Simulation summary

Within PBEsol, SrGaAlS<sub>4</sub> [P4/nbm] is found to have an incompressibility of 39 GPa.

AlInWO6 [P312] (-1% biaxial strain in the (10-10) plane) was studied in PET-OMat-S (machine-learned potential), where its cell volume per atom equals 10.8 Å^3/atom.

Pb<sub>2</sub>VO<sub>4</sub> [I4/mmm] was studied in rMS-RPBEl, where its density of states N(E) averaged over approximately E<sub>F</sub> ± 0.2 eV equals 0.223 states/eV per atom, its spin polarisation in the vicinity of the Fermi level equals 99.79 % and its largest single-site spin moment (m<sub>max</sub>) equals 1.075 Bohr magnetons.

BaSrIrNiO<sub>6</sub> [F-43m] was studied in PBEsol, where its largest single-site spin moment (m<sub>max</sub>) equals 1.694 Bohr magnetons.

PdAl<sub>2</sub> [Fm-3m] (+3.6% biaxial strain in the (001) plane, other dimensions held) was studied in optPBE-vdW (remark: without LO-TO splitting), where its highest optical phonon frequency at Γ equals 248 cm⁻¹.

PtNi<sub>3</sub> [R-3m] was studied in PET-OMat-S (machine-learned potential), where its cell volume per atom equals 12.1 Å^3/atom.

Within r2SCAN+rVV10, Pb<sub>3</sub>Zn<sub>2</sub>S<sub>5</sub> [R3m] is found to have a lowest q = 0 optical phonon frequency ν<sub>opt</sub> (minus sign if imaginary) of 24.58 cm⁻¹.

Within LDA, HfPb2GeO8 [Cmm2] is found to have a theoretical energy band gap of 0.51 eV.

Within SOGGA, ordered Cd<sub>0.2</sub>Hg<sub>0.8</sub>S<sub>0.2</sub>Te<sub>0.8</sub> [Imm2] is found to have a formation energy from the elements of -0.17 eV atom⁻¹.

TaV<sub>2</sub>SiC<sub>4</sub> [P3m1] (+2% biaxial strain in the (10-10) plane, other dimensions held) was studied in r²SCAN, where its lowest q = 0 optical phonon frequency ν<sub>opt</sub> (minus sign if imaginary) equals 80.58 cm⁻¹.

Ag<sub>2</sub>CuAsO<sub>4</sub> [P1] was studied in HISS, where its theoretical energy band gap equals 1.58 eV.

Within HSE12, TiRuRhGe [F-43m] (on the lattice of MnRuRhGe) (remark: without LO-TO splitting) is found to have a highest optical phonon frequency at Γ of 259 cm⁻¹.

Ti<sub>10</sub>CdIn [C2/m] (-1% uniaxial strain along [100]) was studied in r2SCAN+rVV10, where its density of states N(E) averaged over approximately E<sub>F</sub> ± 0.4 eV equals 1.215 states/eV per atom.

Ru<sub>4</sub>As<sub>6</sub>BiP [Cm] was studied in HSE06 (remark: doubtful), where its hole conductivity effective mass (directional harmonic mean) equals 0.260 m₀.

InGa<sub>2</sub>Al<sub>3</sub>As<sub>6</sub> [P3m1] (+1.5% biaxial strain in the (0001) plane) was studied in r²SCAN, where its cell volume per atom equals 24.3 Å^3/atom.

Within r2SCAN-L, Cu<sub>2</sub>Sn [Fm-3m] is found to have a formation energy from the elements of 0.26 eV atom⁻¹.

OsSi<sub>4</sub>P<sub>4</sub> [P1] (-1.5% uniaxial strain along [010]) was studied in r²SCAN, where its theoretical minimum direct band gap equals 2.051 eV.

Within SevenNet-l3i5 (machine-learned potential), Zn<sub>6</sub>TiO<sub>8</sub> [Fm-3m] (remark: without LO-TO splitting) is found to have a highest optical phonon frequency at Γ of 587 cm⁻¹.

normal spinel MgAl<sub>2</sub>O<sub>4</sub> (+2.4% uniaxial strain along [111]) was studied in HSE06, where its theoretical minimum direct band gap equals 6.942 eV.

Within r²SCAN, Pt<sub>5</sub>Rh [P4/mmm] is found to have a cell volume per atom of 15.0 Å^3/atom.

Within LDA, AgCuHfSe3 [Cmcm] (on the lattice of InCuHfSe3) is found to have a density of states N(E) averaged over approximately E<sub>F</sub> ± 0.4 eV of 0.103 states/eV per atom.

CdSnS<sub>2</sub> [C2/m] was studied in CHGNet 0.3.0 (machine-learned potential) (remark: without LO-TO splitting), where its highest optical phonon frequency at Γ equals 205 cm⁻¹.

Within OFR2, AgCu7 [P4/mmm] is found to have a formation energy from the elements of 0.05 eV atom⁻¹.

ordered Ge<sub>0.5</sub>Si<sub>1.5</sub>C<sub>3</sub> [Cm] (at 5 GPa) was studied in r2SCAN+SOC, where its cell volume per atom equals 9.6 Å^3/atom.